Calculated properties

Formula, Symmetry, Case, Functional, Result
Cd5SeTe4, "I4/mmm, No. 139", -, LDA, density of states within about 0.2 eV of the Fermi level 0.438 states/eV per atom
InGa2SbBi2, "P3m1, No. 156", -0.75% isotropic strain within the (0001) plane, AM05, calculated band gap 0.00 eV